Simulation summary

When orthorhombic GeSiCSn (Pmm2) (P = 5 GPa) is calculated with DFT-PBEsol, the maximum distance from Sn to its first-shell neighbors is 2.219 Å and the volume change is -4.944 %. We ran rev-vdW-DF2 on Sn2PI (Pmc21) and found that its maximum distance from Sn to its first-shell neighbors is 2.670 Å. When monoclinic SnTiMoTe6 (Cm) (biaxial ε∥ = -1%, (001) plane) is calculated with rev-vdW-DF2, the maximum distance from Sn to its first-shell neighbors is 3.026 Å and the out-of-plane strain normal to (001) is 0.418 %. We ran DFT-r2SCAN on orthorhombic ordered Sn0.5Ge0.125Si0.375 (Pmm2) (biaxial ε∥ = -1.2%, (010) plane) and found that its maximum distance from Sn to its first-shell neighbors is 2.756 Å and its out-of-plane strain normal to (010) is 0.658 %. When orthorhombic Pb2TiSnO6 (Pmm2) (biaxial ε∥ = +0.75%, (100) plane) is calculated with DFT-PBE, the maximum distance from Sn to its first-shell neighbors is 2.280 Å and the out-of-plane strain normal to (100) is -0.572 %. When Sn3SiO8 (Cmmm) (at 5 GPa) is calculated with DFT-PBE, the maximum distance from Sn to its first-shell neighbors is 2.094 Å and the volume change is -2.434 %. We ran rev-vdW-DF2 on orthorhombic ordered Sn0.5Ge0.5Se0.5Te0.5 (Pmn21) (biaxial ε∥ = -1.5%, (010) plane) and found that its maximum distance from Sn to its first-shell neighbors is 2.856 Å and its out-of-plane strain normal to (010) is 0.855 %. When orthorhombic CdZnSnO4 (Pmma) (biaxial ε∥ = -1.6%, (001) plane) is calculated with DFT-PBE, the maximum distance from Sn to its first-shell neighbors is 2.155 Å and the out-of-plane strain normal to (001) is 1.894 %. We ran DFT-PBEsol on monoclinic ordered SnS1.25Se0.75 (Cm) (uniaxial [100] strain of -1.6%) and found that its maximum distance from Sn to its first-shell neighbors is 2.712 Å and its average lateral strain is 0.397 %. We ran DFT-PBEsol on monoclinic Zn2HfSnO6 (P21/c) (biaxial ε∥ = -1.5%, (010) plane) and found that its maximum distance from Sn to its first-shell neighbors is 2.093 Å and its out-of-plane strain normal to (010) is 1.211 %. When SnSiO4 (C2) (+2% biaxial strain in the (010) plane) is calculated with DFT (LDA), the maximum distance from Sn to its first-shell neighbors is 1.932 Å and the out-of-plane strain normal to (010) is -1.306 %. We ran DFT-PBEsol on orthorhombic WSnS2Te2 (Imm2) (biaxial ε∥ = -1%, (100) plane) and found that its maximum distance from Sn to its first-shell neighbors is 3.067 Å and its out-of-plane strain normal to (100) is 0.376 %.